In2SrP2(11-20) in R-3m, rhombohedral, 8.2 Å film by HSE06 -> calculated band gap 1.02 eV
CdGePAs(010) in Cc, monoclinic, 4.1 Å film by N12 (remark: doubtful: it includes the strain energy of another functional's geometry) -> surface energy 0.41 J/m2
Rh2WMg(110) in P4/mmm, tetragonal, 8.1 Å film by LDA -> surface energy 2.43 J/m2
titanium(II) bromide in C2/m, monoclinic, free-standing 2D crystal, 2 layers by HSE06+D3 -> ionization energy 4.78 eV
ScCsS2(11-20) in R3m, rhombohedral, 9.6 Å film by HSE06 -> surface energy 0.38 J/m2
RuPt2Ni2Al5 in P4mm, (110) surface, 6.4 Å film by PBEsol -> surface energy 1.67 J/m2
Zn2Pt2La(100) in I4/mmm, tetragonal, 4.0 Å film by HISS (remark: doubtful: it includes the strain energy of another functional's geometry) -> surface energy 1.22 J/m2
CoPt5 in Cmmm by MEAM (force field) -> lowest optical phonon at the zone centre (negative if imaginary) 105.9 cm⁻¹